First-principles data

formula & symmetry & system & method & remark & result \\
\hline
ferroelectric lithium tantalate & R3c, no. 161 & interstitial As atom & r²SCAN & the guest may have taken a host atom's site & Bader charge on As for defect charge state q = +3 1.81 e; Bader charge on As for defect charge state q = +1 0.86 e \\
Dy2O3 & Ia-3 & interstitial As & r²SCAN & - & Bader charge on As for defect charge state q = +5 2.69 e; Bader charge on As for defect charge state q = +3 1.63 e; Bader charge on As for defect charge state q = +1 0.53 e; Bader charge on As for defect charge state q = -1 -0.67 e; Bader charge on As for defect charge state q = -3 -1.59 e \\
monoclinic ScAl$_{7}$N$_{8}$ & Cm, no. 8 & As substitutional on Al, ordered alloy, Wyckoff position 2a, coordinated by 4 N at an average distance of 1.91 Å & r²SCAN & - & Bader charge on As for defect charge state q = +2 2.22 e; Bader charge on As for defect charge state q = 0 1.29 e; Bader charge on As for defect charge state q = -2 0.24 e; Bader charge on As for defect charge state q = -3 -0.37 e; Bader charge on As for defect charge state q = -4 -0.99 e \\
MgAl2O4 spinel & Fd-3m & interstitial As & r²SCAN & the guest may have taken a host atom's site & Bader charge on As for defect charge state q = -3 -2.22 e \\